First-principles data

crystal, space group, theory, remark, ΔE_mix vs. Cmcm IBr and Cmcm IF [meV per atom]
I4BrF3, Imm2, TPSS, doubtful: it includes the strain energy of another functional's geometry, -13.18